Calculated properties

| compound | symmetry | system | method | remark | computed lowest direct bandgap [eV] |
|---|---|---|---|---|---|
| In₃AsS₃ | Cm, No. 8 | (010) in-plane biaxial strain of -0.75% | LDA | doubtful: the gap is so narrow that the bands may be crossed or inverted | 0.234 |